Q: What does rMS-RPBEl give for a neutral W vacancy (site 2 of 2) in W3Pt11 (Pm) (28-atom cell)?
A: The density of states within about 0.4 eV of the Fermi level is 0.779 states/eV per atom.

Task: estimate the r2SCAN meta-GGA result for CaCu2Al2 (I4/mmm).
Answer: density of states within about 0.4 eV of the Fermi level 0.442 states/eV per atom

Q: What does DFT-LDA give for Zr$_{6}$N$_{2}$O (Pnnm)?
A: The density of states within about 0.4 eV of the Fermi level is 0.728 states/eV per atom.

Task: estimate the HSE06 hybrid DFT result for a substitutional phosphorus impurity at the tellurium site (P$_{Te}$) (site 2 of 3) in a sheet of Hf$_{2}$TaS$_{3}$Te$_{3}$ (1 of 9 replaced).
Answer: density of states within about 0.4 eV of the Fermi level 0.243 states/eV per atom

Task: estimate the HSE12 result for Li substituting for Mg (next to 12 Mg) in Mg14CuBi (P-6m2) (1 in 28).
Answer: density of states within about 0.4 eV of the Fermi level 0.337 states/eV per atom

Q: What does rev-vdW-DF2 give for PtZn$_{3}$ (Pm$\bar{3}$m)?
A: The density of states within about 0.4 eV of the Fermi level is 0.299 states/eV per atom.

Q: What does HSE03 give for a substitutional indium impurity at the tin site (In$_{Sn}$) in La$_{3}$SnO$_{3}$ (C2/m) (1 of 4 replaced) (remark: doubtful: the average over energy may be far from the value at the Fermi level itself, and can even change the other way)?
A: The density of states within about 0.4 eV of the Fermi level is 0.150 states/eV per atom.

Q: What does DFT (PBEsol) give for Sc$_{2}$Cr$_{2}$CSi$_{2}$ (C2/m)?
A: The density of states within about 0.4 eV of the Fermi level is 0.442 states/eV per atom.

Task: estimate the HISS result for β-MoNi$_{4}$.
Answer: density of states within about 0.4 eV of the Fermi level 0.521 states/eV per atom

Task: estimate the rev-vdW-DF2 result for V$_{6}$Te$_{3}$Se (Amm2) (remark: doubtful: it relaxed to a cell whose proportions differ from the given one's by over 8%).
Answer: density of states within about 0.4 eV of the Fermi level 0.754 states/eV per atom and energy of mixing from V3Te2 and V3Se2 in the I4/mmm structure 3.164 meV/atom

Q: What does r2SCAN+rVV10 give for a substitutional tungsten impurity at the platinum site (W$_{Pt}$) in L12 PtNi$_{3}$ (1 of 8 replaced)?
A: The density of states within about 0.4 eV of the Fermi level is 1.153 states/eV per atom, the spin polarisation near the Fermi level is -57.97 %, the net spin moment of the cell is 17.4 μB and the largest spin moment on one atom is 0.812 μB.

Task: estimate the HSE06 hybrid DFT result for LaY14Zr (P4/mmm).
Answer: density of states within about 0.4 eV of the Fermi level 1.352 states/eV per atom

Q: What does r2SCAN meta-GGA give for Pd$_{7}$CuAs$_{2}$ (I4/mmm)?
A: The density of states within about 0.4 eV of the Fermi level is 0.459 states/eV per atom.

Q: What does optB88-vdW give for AgAl$_{6}$ (R$\bar{3}$m)?
A: The density of states within about 0.4 eV of the Fermi level is 0.341 states/eV per atom.

Task: estimate the DFT (PBEsol) result for a neutral Nb vacancy in NbPd6Cu (P4/mmm) (32-atom cell).
Answer: density of states within about 0.4 eV of the Fermi level 0.946 states/eV per atom

Task: estimate the TM result for a neutral phosphorus-on-sulfur antisite defect (P$_{S}$) (site 2 of 3) in a sheet of AgP$_{2}$VS$_{6}$ (calculated in a cell of 20 atoms) (remark: not the ground state).
Answer: density of states within about 0.4 eV of the Fermi level 0.281 states/eV per atom, spin polarisation near the Fermi level 22.11 %, net spin moment of the cell 3.026 μB and largest spin moment on one atom 1.689 μB

Q: What does DFT (PBEsol) give for I substituting for Se in La4Te2SeS (P2/m) (1 in 4) (remark: doubtful: the average over energy may be far from the value at the Fermi level itself, and can even change the other way)?
A: The density of states within about 0.4 eV of the Fermi level is 0.579 states/eV per atom.

Task: estimate the HSE06 hybrid DFT result for a substitutional chlorine impurity at the selenium site (Cl$_{Se}$) (site 4 of 6) in a sheet of PdZrWSe$_{6}$ (1 of 18 replaced).
Answer: density of states within about 0.4 eV of the Fermi level 0.151 states/eV per atom

Q: What does r2SCAN meta-GGA give for NiPdSe$_{2}$ (Pnnm)?
A: The density of states within about 0.4 eV of the Fermi level is 0.610 states/eV per atom and the energy of mixing from PdSe and NiSe in the P63/mmc structure is 15.92 meV/atom.

Q: What does r2SCAN-L give for a substitutional platinum impurity at the cobalt site (Pt$_{Co}$) in CaRuCoSi$_{2}$ (I$\bar{4}$m2) (1 of 5 replaced)?
A: The density of states within about 0.4 eV of the Fermi level is 0.459 states/eV per atom.

Q: What does DFT (PBEsol) give for a neutral palladium vacancy (V$_{Pd}$) (8-fold site) in Pd$_{5}$Al$_{3}$ (P6$_{3}$/mcm) (calculated in a cell of 32 atoms)?
A: The density of states within about 0.4 eV of the Fermi level is 0.354 states/eV per atom.

Q: What does r2SCAN meta-GGA give for NiCu3 (R-3m)?
A: The density of states within about 0.4 eV of the Fermi level is 0.596 states/eV per atom.

Task: estimate the DFT (PBEsol) result for Fe$_{4}$PtPd (F$\bar{4}$3m).
Answer: density of states within about 0.4 eV of the Fermi level 0.865 states/eV per atom, spin polarisation near the Fermi level -6.48 %, shear modulus (Hill average) 100.9 GPa, Young's modulus (Hill average) 261.6 GPa, elastic constant C11 323.1 GPa and elastic constant C12 158.8 GPa

Q: What does r2SCAN+rVV10+SOC give for a substitutional titanium impurity at the indium site (Ti$_{In}$) in alpha′-Ag$_{3}$In (1 of 8 replaced)?
A: The density of states within about 0.4 eV of the Fermi level is 0.325 states/eV per atom.